Simulation summary

formula, system, theory, remark, lattice thermal conductivity at 300 K for a defect concentration of 1 × 10²¹ cm⁻³ [W/(m K)]
3C-SiC, "Pb-for-Si substitution (Pb_Si), uncharged", HSE06 (partly with r2SCAN force constants) + T-matrix and Boltzmann transport, "the same calculation in r2SCAN missed its lab check; rough, as it's largely extrapolated to long waves; from a small supercell, whose images affect the defect strongly", 46.8